Formula & Method & Optical dielectric constant & Lowest optical phonon frequency at Γ [cm⁻¹] & top of the phonon spectrum at Γ with the LO–TO correction applied [cm⁻¹] \\
\hline
3R-copper indium oxide & DFT-HSE06 & 4.34 & 126 & 721 \\